DFT results

At the r2SCAN+rVV10 level, atomic F adsorbed on bare θ-TaN(0001), ending in Ta (at an adsorbate coverage of 1.12 per square nanometre) (remark: the surface is metastable, as it has a lower form) shows a minimum F-Ta distance between adsorbate F and surface Ta of 2.17 angstrom.